DFT results

pyrochlore lutetium digermanate in Fd$\bar{3}$m, n-type carriers by HSE06+SOC => Seebeck coefficient at 900 K (doping 1e+18 per cm³) -493 μV/K, Seebeck coefficient at 900 K (doping 1e+19 per cm³) -298 μV/K, Seebeck coefficient at 900 K (doping 1e+20 per cm³) -125 μV/K
La2PdS3 in C2/c, electrons by r2SCAN+SOC => Seebeck coefficient at 900 K (doping 1e+18 per cm³) -526 μV/K, Seebeck coefficient at 900 K (doping 1e+19 per cm³) -331 μV/K, Seebeck coefficient at 900 K (doping 1e+20 per cm³) -158 μV/K, Seebeck coefficient at 900 K (doping 1e+21 per cm³) -77 μV/K
tellurium disulfide in C2, n-type carriers by HSE06+SOC => Seebeck coefficient at 900 K (doping 1e+18 per cm³) -698 μV/K, Seebeck coefficient at 900 K (doping 1e+19 per cm³) -500 μV/K, Seebeck coefficient at 900 K (doping 1e+20 per cm³) -308 μV/K, Seebeck coefficient at 900 K (doping 1e+21 per cm³) -144 μV/K
GeAs$_4$Se$_8$ in F$\bar{4}$3m, n-type carriers by HSE06+SOC => Seebeck coefficient at 900 K (doping 1e+18 per cm³) -440 μV/K, Seebeck coefficient at 900 K (doping 1e+19 per cm³) -372 μV/K, Seebeck coefficient at 900 K (doping 1e+20 per cm³) -191 μV/K, Seebeck coefficient at 900 K (doping 1e+21 per cm³) -54 μV/K
SrCaZnSbAs in Cmc2$_1$, n-type carriers by r2SCAN+SOC (remark: The undoped crystal's own electrons and holes change the coefficient by 10 μV/K or more up to 10¹⁸ per cm³ at 900 K, and the second set's often at heavier doping and lower temperature too. Those values hang on the gap, and on giving electrons and holes the same relaxation time. r2SCAN usually makes a gap too narrow. HSE06 gives these bands a gap of 0.83 eV) => Seebeck coefficient at 900 K (doping 1e+18 per cm³) -304 μV/K, Seebeck coefficient at 900 K (doping 1e+19 per cm³) -346 μV/K, Seebeck coefficient at 900 K (doping 1e+20 per cm³) -171 μV/K, Seebeck coefficient at 900 K (doping 1e+21 per cm³) -77 μV/K
CaCuAsO$_4$ in Imma, mobile holes (h⁺) by HSE06+SOC => Seebeck coefficient at 900 K (doping 1e+18 per cm³) 719 μV/K, Seebeck coefficient at 900 K (doping 1e+19 per cm³) 521 μV/K, Seebeck coefficient at 900 K (doping 1e+20 per cm³) 325 μV/K, Seebeck coefficient at 900 K (doping 1e+21 per cm³) 141 μV/K
Na$_3$TlO$_2$ in Pnma, mobile holes (h⁺) by HSE06+SOC => Seebeck coefficient at 900 K (doping 1e+18 per cm³) 787 μV/K, Seebeck coefficient at 900 K (doping 1e+19 per cm³) 589 μV/K, Seebeck coefficient at 900 K (doping 1e+20 per cm³) 390 μV/K, Seebeck coefficient at 900 K (doping 1e+21 per cm³) 191 μV/K
calcium magnesium nitride in P$\bar{3}$m1, n-type carriers by r2SCAN+SOC => Seebeck coefficient at 900 K (doping 1e+18 per cm³) -632 μV/K, Seebeck coefficient at 900 K (doping 1e+19 per cm³) -438 μV/K, Seebeck coefficient at 900 K (doping 1e+20 per cm³) -266 μV/K, Seebeck coefficient at 900 K (doping 1e+21 per cm³) -124 μV/K